tetragonal Sc2Cu2O2SeS (space group P4mm), temperature: 600, bands: hse06, doping: 21 | Boltzmann transport at a constant relaxation time (r²SCAN's bands fitted to HSE06's, with spin-orbit coupling) | thermoelectric power for 10²¹ electrons/cm³ at 600 K assuming a constant relaxation time: -139 μV K⁻¹ | conductivity mass for n-type doping of 10²¹ cm⁻³ at 600 K: 1.55 m_e | n-type Fermi surface complexity factor N_v*K* (10²¹ cm⁻³, 600 K): 2.3 | power factor S²σ at optimal electron doping at 600 K for a relaxation time of 10 fs: 35.1 μW/(cm K²) | n-type PF_max (best axis, 600 K, τ = 10 fs): 38.7 μW/(cm K²) | n-type PF_best/PF_worst at 600 K and the optimal doping for the best axis: 1.2
K2ZrSb2Se6 (space group C2/m), temperature: 600, bands: hse06, doping: 21 | Boltzmann transport at a constant relaxation time (r²SCAN's bands fitted to HSE06's, with spin-orbit coupling) | thermoelectric power for 10²¹ electrons/cm³ at 600 K assuming a constant relaxation time: -134 μV K⁻¹ | conductivity mass for n-type doping of 10²¹ cm⁻³ at 600 K: 1.88 m_e | n-type Fermi surface complexity factor N_v*K* (10²¹ cm⁻³, 600 K): 1.6 | power factor S²σ at optimal electron doping at 600 K for a relaxation time of 10 fs: 32.0 μW/(cm K²) | n-type PF_max (best axis, 600 K, τ = 10 fs): 48.8 μW/(cm K²) | n-type PF_best/PF_worst at 600 K and the optimal doping for the best axis: 31.4